Computed values

| Compound | Space group | Method | Volume [Å³/atom] |
|---|---|---|---|
| Zn3Au2Y3 | Cmcm | DFT (r2SCAN) | 21 |
| Ga3In3S2Te4 | Cm | HSE06+D3 | 31 |
| Cu3Li | R-3m | r2SCAN+rVV10 | 11 |
| Zn3TlInSe6 | R3 | PET-OMat-S+D3(BJ) (machine-learned potential) | 26 |
| Ca2IrZn6 | P-3m1 | hybrid DFT (HSE06) | 18 |
| Y2AgSe | Cmcm | DFT (r2SCAN) | 25 |
| KYO2 | P63/mmc | hybrid DFT (HSE06) | 16 |
| Ti4CoNiAl5 | Pm | hybrid DFT (HSE06) | 15 |